DFT results

[DFT (PBEsol)] ordered ZnS0.25Se0.5Te0.25 (C2/m, monoclinic): mean distance from the Zn site to its 6 nearest neighbours = 2.669 Å